Ti2SO in Imm2, (010) surface, 12.2 Å film by SevenNet-0+D3(BJ) (machine-learned potential) (remark: doubtful: the cells may differ in a second way, such as a distortion that only some of them made, so their differences needn't come from the stated change) => surface energy 1.22 J/m²
Sr6SiGeO2 in Imm2 by PBEsol+D3(BJ) => formation energy -1.69 eV per atom
rhombohedral bismuth ferrite, neutral antisite Bi on the Fe sublattice (BiFe), cell size N_atoms = 30 by optB88-vdW => theoretical widest gap near the Fermi level 0.291 eV, theoretical gap between filled and empty levels 0.291 eV
Ga2InScO6 in R3, #146 by PBEsol => volume 10.8 Å³ per atom